DFT results

r2SCAN+rVV10 run on tetragonal ordered Mg0.4Cd0.6Te0.2S0.8 [I-4m2], at T = 300 K finished: cubic anharmonic force as a percentage of the harmonic force at classical thermal displacements = 23, four-phonon share of heat-carrying phonon scattering in per cent = 21, percentage contribution of tunneling to thermal conductivity = 3
HSE06 + spin-orbit coupling run on orthorhombic ordered Mg0.5Hg0.5Se [Pmn21] finished: electrical conductivity per relaxation time σ/τ of the undoped material at 900 K = 0.0017 ×10¹⁸ per Ω m s